Simulation summary

Formula, System, Functional, Remark, Result
non-crystalline Si₂N₂O, "reaction Si-O + H2 → Si-H + H-O of one molecule with one Si-O bond, at one 1.6 Å bond picked as typical, with the attacked Si bonded to 3 O and 1 N, and the leaving O to 2 Si at an angle of 145° to the bond", transition-state theory on r²SCAN+rVV10, not checked against measurements; a learned potential made the glass; other bonds change too; the attacked bond doesn't fully break; no tunnelling or back reaction, "log10 of the attempt frequency in s⁻¹ at 900 °C, including the zero-point energy factor 11.1"
wurtzite ZnO with Cd on 16.7% of the cation sites, "stress-free, one quasi-random Zn40Cd8O48 cell", r²SCAN+rVV10, -, effective CN of Zn 4.0; average length of bonds to Zn 1.971 Å; effective CN of Cd 4.0; average length of bonds to Cd 2.171 Å; effective CN of O 3.9; average length of bonds to O 1.990 Å